Simulation summary

We ran DFT-PBEsol on a neutral C-on-N antisite defect (C(N)) in Zr₃CN (R3̄) (simulation box of 30 atoms) and found that its D(E) averaged from about 0.4 eV below to about 0.4 eV above EF is 0.608 states/eV per atom.

We ran DFT (LDA) on MgNi4S8 (R-3m) (remark: doubtful) and found that its D(E) averaged from about 0.4 eV below to about 0.4 eV above EF is 0.492 states/eV per atom.

We ran DFT-PBE on a neutral Hf vacancy in CuHf2Sb3 (P-4m2) (24-atom cell) and found that its D(E) averaged from about 0.4 eV below to about 0.4 eV above EF is 0.548 states/eV per atom.

We ran PBE+D3(BJ) on NbWSeS3 (Cm) and found that its D(E) averaged from about 0.4 eV below to about 0.4 eV above EF is 0.417 states/eV per atom and its excess enthalpy over a mechanical mixture of Pm NbWS₄ and Pm NbWSe₄ is -2.581 meV per atom.

When a Sn substitutional on In (Sn(In)) in ordered Al₀.₇₅In₀.₂₅ (R3̄m) (-1.5% equibiaxial strain parallel to (111), Sn doping level 11.1%) is calculated with DFT (LDA), the D(E) averaged from about 0.4 eV below to about 0.4 eV above EF is 0.433 states/eV per atom.

We ran WC on a (101̄0)-oriented tungsten monophosphide surface (P6₃mc) (slab thickness = 10.4 Å) and found that its D(E) averaged from about 0.4 eV below to about 0.4 eV above EF is 0.519 states/eV per atom.

We ran DFT-r2SCAN on PtPdGe₂ (Pmn2₁) and found that its D(E) averaged from about 0.4 eV below to about 0.4 eV above EF is 0.276 states/eV per atom.

When a neutral vacancy on the O sublattice (V(O)) (site 3 of 3) in WIr₃O₈ (Immm) (simulation box of 24 atoms) is calculated with DFT-PBE, the D(E) averaged from about 0.4 eV below to about 0.4 eV above EF is 0.481 states/eV per atom.

We ran DFT-PBEsol on a neutral Mg-on-Cu antisite defect (Mg(Cu)) in S-MgCuAl₂ (simulation box of 32 atoms) and found that its D(E) averaged from about 0.4 eV below to about 0.4 eV above EF is 0.270 states/eV per atom.

When a neutral vacancy on the Si sublattice (V(Si)) (site 1 of 4) in Sn₂Si₄C₅Ge (P3m1) (simulation box of 36 atoms) is calculated with DFT-PBEsol, the D(E) averaged from about 0.4 eV below to about 0.4 eV above EF is 0.054 states/eV per atom.

We ran DFT-PBE on a neutral Y interstitial in Y10Ge3Si3 (P-62m) (32-atom cell) and found that its D(E) averaged from about 0.4 eV below to about 0.4 eV above EF is 0.782 states/eV per atom.

We ran DFT-r2SCAN on MoSi2C3 (P3m1) and found that its D(E) averaged from about 0.4 eV below to about 0.4 eV above EF is 0.259 states/eV per atom.

When PtSSe (P21/m) is calculated with DFT (LDA) (remark: doubtful: the average over energy may be far from the value at the Fermi level itself, and can even change the other way), the D(E) averaged from about 0.4 eV below to about 0.4 eV above EF is 0.211 states/eV per atom.

When Ga substituting for Nb in a sheet of NbMoSe4 (25% Ga) is calculated with DFT-PBEsol, the D(E) averaged from about 0.4 eV below to about 0.4 eV above EF is 0.476 states/eV per atom.

When SnSi₄C₃Ge₂ (Cm) is calculated with GFN1-xTB (tight binding), the D(E) averaged from about 0.4 eV below to about 0.4 eV above EF is 0.130 states/eV per atom.

We ran WC on A15 Mo3Ga (Pm-3n) and found that its D(E) averaged from about 0.4 eV below to about 0.4 eV above EF is 0.445 states/eV per atom.

We ran DFT-PBE on Zn substituting for Li in LiAg3 (P63/mmc) (under +3% of biaxial strain in the (0001) plane, 25% Zn) (remark: doubtful) and found that its D(E) averaged from about 0.4 eV below to about 0.4 eV above EF is 0.259 states/eV per atom.

We ran DFT (LDA) on a neutral Mo-on-Ti antisite defect (Mo(Ti)) in TiMoS₄ (P6̄m2) (simulation box of 24 atoms) and found that its D(E) averaged from about 0.4 eV below to about 0.4 eV above EF is 0.342 states/eV per atom.

We ran DFT-PBE on a neutral vacancy on the Mn sublattice (V(Mn)) in L12 MnPt₃ (Pm3̄m) (simulation box of 32 atoms) and found that its D(E) averaged from about 0.4 eV below to about 0.4 eV above EF is 0.889 states/eV per atom, its spin polarization P close to the Fermi level is 24.50 %, its net magnetic moment of the simulation cell (spin only) is 28.8 μB and its largest local spin magnetic moment μ_spin is 3.838 μB.

When TiMoAl₆ (P1̄) is calculated with DFT-PBE, the D(E) averaged from about 0.4 eV below to about 0.4 eV above EF is 0.325 states/eV per atom.

When La₂Zn₁₇ (R3̄m) is calculated with DFT-r2SCAN, the D(E) averaged from about 0.4 eV below to about 0.4 eV above EF is 0.253 states/eV per atom.

We ran DFT-PBE on Nb2AsP (Imm2) (remark: doubtful: the average over energy may be far from the value at the Fermi level itself, and can even change the other way) and found that its D(E) averaged from about 0.4 eV below to about 0.4 eV above EF is 0.293 states/eV per atom.

We ran DFT-PBE on a neutral vacancy on the Si sublattice (v(Si)) in ZrVSi (P4/nmm) (simulation box of 24 atoms) and found that its D(E) averaged from about 0.4 eV below to about 0.4 eV above EF is 0.741 states/eV per atom.

We ran DFT (LDA) on ordered W₀.₆Mo₀.₄ (Fmmm) and found that its D(E) averaged from about 0.4 eV below to about 0.4 eV above EF is 0.581 states/eV per atom.